{"compound": "scacchite (MnCl2)", "space_group": "R-3m", "method": "LDA", "remark": "not the ground state", "enthalpy of formation [eV per atom]": -1.17, "observed": "formation enthalpy -488.8 kJ/mol (298 K)"}
{"compound": "rhombohedral ZnCd4Se4Te", "space_group": "R3m", "method": "PBE+D3", "remark": "doubtful: it includes the strain energy of another functional's geometry", "enthalpy of formation [eV per atom]": -0.54}